First-principles data

crystal  symmetry  functional  electron density of states mass [m_e]  effective density of conduction states at 300 K [per cm³]  distance to the next conduction band of its spin [eV]  distance to the conduction bottom of the other spin [eV]  hole density of states mass [m_e]  effective density of valence states at 300 K [per cm³]
Rb3CePu2Se6  C2/m  r²SCAN+rVV10  9.5  7.4e+20  0.01  0.97  17  1.8e+21